Within r²SCAN, tetragonal Ba$_{2}$O$_{3}$ (space group #141) is found to have a ΔE$_{f}$ of -2.35 eV atom⁻¹. Within r²SCAN, hexagonal Cm$_{6}$NiSbAs (space group #174) is found to have a cell volume per atom of 26.9 Å^3/atom. Within r2SCAN+U+rVV10, LiV2OF7 (space group C2/m) is found to have a ΔE$_{f}$ of -2.88 eV atom⁻¹. Within r²SCAN, cubic RuSbZr (space group #216) is found to have a G-modulus of 49 GPa and a Young modulus of 133 GPa. trigonal F$_{8}$Mn$_{2}$Na$_{8}$O$_{3}$Zn (space group #156) was studied in r2SCAN+U, where its ΔE$_{f}$ equals -2.64 eV atom⁻¹. hexagonal FIrS (space group #169) was studied in PET-MAD, harmonic, on a structure that the potential relaxed and DFT didn't, where its wavenumber of the lowest-lying q = 0 optical phonon computed with an ML potential (negative for an unstable mode) equals 63 cm^-1, its ML-potential frequency of the top Gamma-point phonon excluding the LO shift equals 489 cm^-1, its lowest phonon frequency at cell-doubling wavevectors from a machine-learning potential (negative if imaginary) equals 26 cm^-1, its frequency of the most unstable phonon mode with a machine-learned interatomic potential (negative, or 0 if all modes are stable) equals 0 cm^-1, its phonon ω$_{max}$ (MLIP) equals 495 cm^-1 and its ⟨ω$_{ph}$⟩ (ML potential) equals 285 cm^-1. rhombohedral B$_{8}$N$_{3}$Zr$_{7}$ (space group #166) was studied in r²SCAN, where its B$_{0}$ equals 249 GPa. cubic TiV (space group #221) was studied in r²SCAN, where its G-modulus equals 61 GPa and its Young modulus equals 156 GPa. Within r²SCAN, the (110) surface of tetragonal BaCo$_{8}$RuSi$_{4}$ (space group #140) is found to have a work function of 2.93 eV. The (10-14) surface of MnCu3Al4 (space group R-3m) was studied in r²SCAN, where its work function equals 4.25 eV. triclinic Au$_{2}$F$_{6}$O$_{2}$ (space group #2) was studied in r2SCAN+rVV10, where its mass density equals 6.31 g/cm^3, its formation energy ΔE$_{cp}$ relative to the most competing phases equals 3 meV per atom and its cohesive energy (E$_{coh}$) equals 2.80 eV atom⁻¹. The (331) surface of cubic Au$_{2}$ScZn (space group #225) was studied in r²SCAN, where its work function equals 4.17 eV. Within r²SCAN, hexagonal BeRbSb (space group #194) is found to have a calculated min. direct gap of 1.19 eV. Within r²SCAN, monoclinic As$_{4}$Ba$_{3}$CuLa (space group #7) is found to have a ΔE$_{f}$ of -1.24 eV atom⁻¹. dolomite-type BaTi(BO3)2 (space group R-3) was studied in HSE, where its calculated min. direct gap equals 4.24 eV. CaMg(BO3)F (space group Pnma) was studied in r²SCAN, where its ΔE$_{f}$ equals -3.21 eV atom⁻¹.